[DFT (r2SCAN)] Pd4Au3 (Immm): heat of formation = -0.08 eV atom⁻¹